Simulation summary

| Crystal | Space group | Case | Method | Remark | Formation energy [eV per atom] |
|---|---|---|---|---|---|
| tetragonal PdZn₃ | I4/mmm, No. 139 | - | DFT-HSE06 | doubtful: it includes the strain energy of another functional's geometry | -0.45 |
| tetragonal CaInAs | P4/nmm, No. 129 | - | PET-OMAD-S (machine-learned potential) | - | -0.72 |
| orthorhombic Bi₂SbAu₃F₁₈ | Immm, No. 71 | - | PET-MAD-S 1.6 (machine-learned potential) | - | -1.83 |
| ullmannite-type IrBiSe | - | - | DFT-PBEsol | - | -0.27 |
| tetragonal Pu₄O₄ICl₃ | I4mm, No. 107 | - | DFT-PBEsol | - | -2.71 |
| orthorhombic WMoSSe₃ | Pmc2₁, No. 26 | nanosheet, layer count 1 | DFT (LDA) | doubtful: it includes the strain energy of another functional's geometry | -0.73 |
| Co5NiCu4 | P3m1 | - | DFT-PBEsol | - | 0.08 |
| triclinic CdBiAsO₅ | P-1, No. 2 | - | DFT-r2SCAN | - | -1.46 |
| monoclinic Pd₃Ag₈ | C2/m, No. 12 | - | DFT-PBEsol | - | -0.05 |
| rhombohedral KBiSSe | R3m, No. 160 | - | DFT-PBEsol | - | -0.81 |
| Mg6Sn5Bi | Immm | - | DFT-r2SCAN | - | -0.07 |
| Sc2InAlN4 | Pmm2 | - | MACE-MPA-0 (machine-learned potential) | - | -1.13 |
| Pt2NiPdS8 | P-1 | - | r2SCAN+rVV10 | - | -0.44 |
| trigonal TaCo₂NiSi₅ | P3m1, No. 156 | - | DFT-HSE06 | doubtful: it includes the strain energy of another functional's geometry | -0.34 |
| CsBaIrH6 | F-43m | - | WC | doubtful: it includes the strain energy of another functional's geometry | -0.51 |
| monoclinic lanthanum vanadate (LaVO₄) | P2₁/c, No. 14 | - | DFT-PBEsol | - | -3.07 |
| cubic Ca₂PdAu | Fm-3m, No. 225 | - | PET-OMAD-S (machine-learned potential) | - | -0.68 |
| Na2LaSbTe2S2 | P2/m | - | DFT-PBEsol | - | -1.06 |
| monoclinic Na₂LaSbTe₄ | P2/m, No. 10 | - | r2SCAN+D3(BJ)-ATM | - | -1.09 |
| monoclinic Mo₂CoNi₃Si₆ | Pm, No. 6 | - | DFT-PBEsol | - | -0.34 |
| rhombohedral Ir₂PdSn₄ | R-3m, No. 166 | - | SevenNet-l3i5 (machine-learned potential) | - | -0.31 |
| monoclinic SrGaTaO₅ | C2/c, No. 15 | - | DFT-HSE06 | - | -2.83 |
| monoclinic barium pyrovanadate (Ba₂V₂O₇) | C2/m, No. 12 | - | DFT-r2SCAN | - | -2.99 |
| monoclinic CdHgSeTe | Cm, No. 8 | - | DFT (LDA) | doubtful: it includes the strain energy of another functional's geometry | -0.25 |